PBEsol predicts that a diindium tritelluride(0001) slab (R-3c, #167) (13.3 Å film) has an electronic density of states near the Fermi level (within about 0.2 eV) of 0.419 states/eV per atom.

rVV10 predicts that a Bi2In3Sr2(100) slab (C2/m, #12) (11.2 Å film) has an electronic density of states near the Fermi level (within about 0.2 eV) of 0.528 states/eV per atom.

vdW-DF-cx predicts that NiRhMo2 (Pmmm, #47) has an electronic density of states near the Fermi level (within about 0.2 eV) of 0.798 states/eV per atom and an average band velocity magnitude at E_F of 3.482 10⁵ m/s.

HSE06 gives the (110) surface of Ti3TaCoAl5 (P4mm) (4.0 Å film) an electronic density of states near the Fermi level (within about 0.2 eV) of 0.290 states/eV per atom, a spin polarization near the Fermi level of -18.51 % and a maximum spin magnetic moment on a single atom of 1.690 μB.

r2SCAN predicts that a NpAsTe(100) slab (P4/nmm, #129) (8.1 Å film) (remark: doubtful: the cell isn't fully relaxed) has an electronic density of states near the Fermi level (within about 0.2 eV) of 0.352 states/eV per atom, a spin polarization near the Fermi level of 81.14 % and a maximum spin magnetic moment on a single atom of 3.702 μB.

r2SCAN predicts that a NbHfVC3(11-20) slab (P3m1, #156) (7.8 Å film) has an electronic density of states near the Fermi level (within about 0.2 eV) of 0.360 states/eV per atom.

v2-sregTM predicts that a 2D form of niobium disulphide (P-6m2, #187) (1 layer) has an electronic density of states near the Fermi level (within about 0.2 eV) of 0.947 states/eV per atom.

LDA predicts that an Au6Pd3Mn2(001) slab (C2/m, #12) (9.8 Å film) has an electronic density of states near the Fermi level (within about 0.2 eV) of 0.441 states/eV per atom, a spin polarization near the Fermi level of -20.43 % and a maximum spin magnetic moment on a single atom of 3.963 μB.

PBEsol predicts that a Rh2TaHf3(110) slab (P4/mmm, #123) (4.6 Å film) has an electronic density of states near the Fermi level (within about 0.2 eV) of 0.868 states/eV per atom.

PBEsol gives a Mo4WNb(100) slab (Cmm2, #35) (9.5 Å film) an electronic density of states near the Fermi level (within about 0.2 eV) of 0.846 states/eV per atom.

r2SCAN gives an InZnAu2Ba(100) slab (I-4m2, #119) (6.7 Å film) an electronic density of states near the Fermi level (within about 0.2 eV) of 0.433 states/eV per atom.

optB88-vdW predicts that an Ir2BaAs2(100) slab (I4/mmm, #139) (8.1 Å film) has an electronic density of states near the Fermi level (within about 0.2 eV) of 0.305 states/eV per atom.

HISS gives NbTaCr2C4 (R-3m, #166) an electronic density of states near the Fermi level (within about 0.2 eV) of 0.122 states/eV per atom, a spin polarization near the Fermi level of 11.70 % and a maximum spin magnetic moment on a single atom of 2.596 μB.

HISS predicts that the (11-20) surface of Ti10Sn7 (P-31m) (8.1 Å film) has an electronic density of states near the Fermi level (within about 0.2 eV) of 0.658 states/eV per atom.

SG4 gives a W5Ta4Ti(101) slab (P4/mmm, #123) (9.4 Å film) an electronic density of states near the Fermi level (within about 0.2 eV) of 0.860 states/eV per atom.

OFR2 gives an Al2PdLa2(001) slab (C2/m, #12) (9.2 Å film) an electronic density of states near the Fermi level (within about 0.2 eV) of 1.059 states/eV per atom.

r2SCAN predicts that a Cu4Ta5Ge4(101) slab (I4/m, #87) (10.3 Å film) has an electronic density of states near the Fermi level (within about 0.2 eV) of 0.431 states/eV per atom.

HSEsol gives an In5Sr(10-10) slab (P6/mmm, #191) (4.5 Å film) (remark: doubtful) an electronic density of states near the Fermi level (within about 0.2 eV) of 0.502 states/eV per atom.

r2SCAN gives a (100) film of PdAu4In (about 9 Å thick (on the ordered crystal's own axes), with Ni for the outermost Au) (remark: doubtful) an electronic density of states near the Fermi level (within about 0.2 eV) of 0.778 states/eV per atom.

PBEsol gives the (10-11) surface of GdGa2 (P6/mmm) (10.8 Å film) an electronic density of states near the Fermi level (within about 0.2 eV) of 0.558 states/eV per atom, a spin polarization near the Fermi level of -11.39 % and a maximum spin magnetic moment on a single atom of 7.043 μB.

PBEsol predicts that the (100) surface of Ni3Cu2Ga (Cmmm) (5.5 Å film) (remark: doubtful) has an electronic density of states near the Fermi level (within about 0.2 eV) of 0.978 states/eV per atom.

HSE06 predicts that a (10-10) film of Pd2Te3 (about 11 Å thick) (remark: doubtful) has an electronic density of states near the Fermi level (within about 0.2 eV) of 0.218 states/eV per atom.

r2SCAN+SOC predicts that SnAgAu4 (C2/m, #12) has an electronic density of states near the Fermi level (within about 0.2 eV) of 0.245 states/eV per atom.

WC predicts that a (110) thin film of AlGaGe (about 11 Å thick (on the ordered crystal's own axes), with Cd for the outermost Al) has an electronic density of states near the Fermi level (within about 0.2 eV) of 0.366 states/eV per atom.

PBEsol predicts that a CoCr2Ge(110) slab (F-43m, #216) (6.0 Å film) (remark: doubtful) has an electronic density of states near the Fermi level (within about 0.2 eV) of 1.125 states/eV per atom and a maximum spin magnetic moment on a single atom of 2.380 μB.

BEEF-vdW predicts that a CoHfSi(100) slab (P4/nmm, #129) (9.2 Å film) has an electronic density of states near the Fermi level (within about 0.2 eV) of 0.701 states/eV per atom.

r2SCAN gives the (010) surface of Mg6Pd5Sn (Immm) (10.0 Å film) an electronic density of states near the Fermi level (within about 0.2 eV) of 0.338 states/eV per atom.

PBEsol predicts that a Fe2GeO5(001) slab (Cmcm, #63) (4.7 Å film) has an electronic density of states near the Fermi level (within about 0.2 eV) of 0.228 states/eV per atom, a spin polarization near the Fermi level of -10.70 % and a maximum spin magnetic moment on a single atom of 2.518 μB.

PBEsol predicts that a Cr4Mo2V3(10-10) slab (P-3m1, #164) (14.4 Å film) has an electronic density of states near the Fermi level (within about 0.2 eV) of 0.815 states/eV per atom.

r2SCAN predicts that an iron(001) slab (Fm-3m, #225) (10.2 Å film) has an electronic density of states near the Fermi level (within about 0.2 eV) of 0.820 states/eV per atom, a spin polarization near the Fermi level of -69.09 % and a maximum spin magnetic moment on a single atom of 2.918 μB.

r2SCAN gives Cu2Ag7 (P-1, #2) an electronic density of states near the Fermi level (within about 0.2 eV) of 0.240 states/eV per atom.

HSE06 predicts that a ZnCo2Y2(100) slab (Immm, #71) (8.1 Å film) has an electronic density of states near the Fermi level (within about 0.2 eV) of 0.431 states/eV per atom.